First-principles data

Task: estimate the optB88-vdW result for a sheet of HfZrS4 (P2/m) (1 layer).
Answer: E$_{form}$ -1.79 eV/atom

Task: estimate the r²SCAN+rVV10 result for substitutional Sb on the Ge site (next to 4 Si) in SnSi$_2$Ge$_3$ (P3m1) (1 in 12).
Answer: density of states within about 0.4 eV of the Fermi energy 0.149 states/eV per atom

Q: What does rev-vdW-DF2 give for a freestanding sheet of alpha-GeSe (1 layer) (remark: doubtful)?
A: The m$_e$* is 0.19 m0.

Q: What does DFT-PBE give for MgZrSb$_2$ (R$\bar{3}$m)?
A: The calculated electronic band gap is 0.00 eV.

Task: estimate the DFT-PBE result for a neutral Ni vacancy defect in B20 NiSi (32-atom cell, Si-rich).
Answer: ΔE$_f$ 0.26 eV

Q: What does DFT-PBEsol give for a freestanding sheet of InGa$_5$S$_6$?
A: The thickness d from the bottommost to the topmost atom is 4.704 Å, the a-axis lattice constant is 6.250 Å, the avg. distance from In to its 4 NNs is 2.520 Å and the avg. distance from Ga to its 4 NNs is 2.368 Å.

Task: estimate the MS2 result for a neutral Ru vacancy defect in LaAlRu (Imma) (under +2.25% of biaxial strain in the (001) plane (on the ordered crystal's own axes), 24-atom cell).
Answer: density of states within about 0.4 eV of the Fermi energy 0.658 states/eV per atom

Q: What does PBE+D3(BJ) give for a neutral Te vacancy defect (next to 3 Ti) in TiTaTe$_4$ (P$\bar{3}$m1) (24-atom cell, from the pure elements)?
A: The ΔE$_f$ is 2.94 eV.

Task: estimate the DFT-PBEsol result for substitutional Bi on the Si site in EuGe2-type CaSi$_2$ (1 in 18).
Answer: density of states within about 0.4 eV of the Fermi energy 0.233 states/eV per atom

Q: What does DFT-PBEsol give for HfWC (P3m1)?
A: The E$_{form}$ is -0.45 eV/atom.

Q: What does DFT (LDA) give for the (110) surface of SrMg (Pm-3m) (11.8 Å film)?
A: The density of states within about 0.2 eV of the Fermi energy is 1.032 states/eV per atom.

Q: What does PET-OMat-S (machine-learned potential) give for TaNbW$_2$SeS$_7$ (Pm) (remark: doubtful: it includes the strain energy of another functional's geometry)?
A: The TaNbW$_2$Se$_8$–TaNbW$_2$S$_8$ mixing energy (Pmm2 endmembers as reference) is -3.555 meV per atom.